| compound | symmetry | case | theory | result |
|---|---|---|---|---|
| Rb2VI3F | Immm | - | HSEsol | net magnetic moment 0.43 μB per atom |
| Ga5AlP4As2 | P3m1 | +2% uniaxial strain along [11-20] | GFN1-xTB (tight binding) | volume 24.1 Å³ per atom |
| NiCu2Ag | P2/m | - | PET-OMat-S (machine-learned potential) | shear modulus (Hill average) 48.52 GPa; Young's modulus (Hill average) 130.2 GPa; highest zone-centre vibration of the computed cell 258.4 cm⁻¹; energy of mixing from NiCu3 and NiAg3 in the R-3m structure 84.96 meV/atom; Poisson's ratio (Hill average) 0.342; longitudinal speed of sound in a polycrystal 4.648 km/s |
| KIn2Cu3P2 | R-3m | in the unit cell of KNa2Cu3P2 | r2SCAN meta-GGA | lowest optical phonon at the zone centre (negative if imaginary) 51.35 cm⁻¹ |